First-principles data

At the r2SCAN+rVV10 level, AgK$_{3}$Se$_{8}$Sn$_{3}$ (P4/nbm) shows an average partial charge on potassium by Bader partitioning of 0.81 e, an average partial charge on silver by Bader partitioning of 0.29 e, an average partial charge on tin by Bader partitioning of 1.27 e and an average partial charge on selenium by Bader partitioning of -0.82 e. At the DFT (r2SCAN) level, AsSTh (P4/nmm) shows an occupied As 4p band center relative to the Fermi level of -3.57 eV, a number of electrons in occupied 3p states per S atom of 4.5 and an occupied S 3p band center relative to the Fermi level of -4.80 eV. At the DFT (r2SCAN) level, Mg$_{4}$Pd$_{2}$Pt (R-3m) shows a real permittivity ε′ at 633 nm of -11 and an imaginary part of the relative permittivity at 633 nm of 11. At the DFT (r2SCAN) level, PtGaCrO6 (P42nm) shows a resistivity × MFP, worst axis of 797 ×10⁻¹⁶ Ω m² and a transport spin polarisation of 100 %. At the DFT (r2SCAN) level, Cu2MnSiS4 (Pmn21) shows a bulk modulus of 81 GPa. At the DFT (r2SCAN) level, Bi$_{2}$Li$_{3}$NdS$_{6}$ (C2/m) shows an electron band mass of 0.61 mₑ. At the DFT (r2SCAN) level, hexagonal BaH$_{2}$ shows an electron band mass of 0.44 mₑ. At the DFT (r2SCAN) level, Ca$_{2}$GaZn (Fm-3m) shows a σ$_{abs}$/V for a small spherical nanoparticle in water at λ = 400–700 nm of 24 μm²/μm³ and a σ$_{abs}$/V for a small spherical nanoparticle in water at λ = 700–1350 nm of 7.6 μm²/μm³. According to DFT (r2SCAN), Ag$_{3}$GaZn (C2/m) has a real permittivity ε′ at 633 nm of -16 and an imaginary part of the relative permittivity at 633 nm of 23. According to r2SCAN+rVV10, AuSnTe$_{4}$ (P2/m) has a DOS at the Fermi level of 0.38 per eV per atom. According to r2SCAN+rVV10, AlBrCl$_{4}$Pb (C2/m) has a volume of 33.2 Å³/atom. According to DFT (r2SCAN), Al$_{3}$Mo (C2/m) (remark: metallic, and in good metals electrons carry most of the heat) has a K/μ of 1.37, a longitudinal wave velocity of 7.71 km/s, a transverse acoustic velocity of 4.69 km/s, a Debye sound velocity v$_{D}$ of 5.18 km/s, a Debye temperature of 626 K and a κ$_{min}$ of 1.6 W/m-K. According to hybrid DFT (HSE06), Au$_{7}$IP$_{10}$ (P-62m) has a computed minimum direct band gap of 1.18 eV, a computed E$_{g}$ (with SOC) of 0.98 eV and a computed smallest direct gap including spin–orbit coupling (SOC) of 1.07 eV. According to r2SCAN+rVV10, CsNaTiS3 (C2/c) has a m$_{h}$* (9° from c*) of 0.60 mₑ, an effective mass of holes at 9° to the a-axis of 1.1 mₑ and a m$_{h}$* along b of 9.3 mₑ. At the DFT (r2SCAN) level, Ba$_{2}$CuPt$_{3}$Sn$_{4}$ (P-4m2) shows a number of electrons in occupied 5p states per Ba atom of 6.0, an occupied Ba 5p band center relative to the Fermi level of -13.38 eV, a number of electrons in occupied 5d states per Pt atom of 9.1, an occupied Pt 5d band center relative to the Fermi level of -3.29 eV, a number of electrons in occupied 3d states per Cu atom of 9.8 and an occupied Cu 3d band center relative to the Fermi level of -2.96 eV. According to DFT (r2SCAN), Ni5PdGa2 (Pbam) has a net magnetic moment μ of 0.23 μB per atom.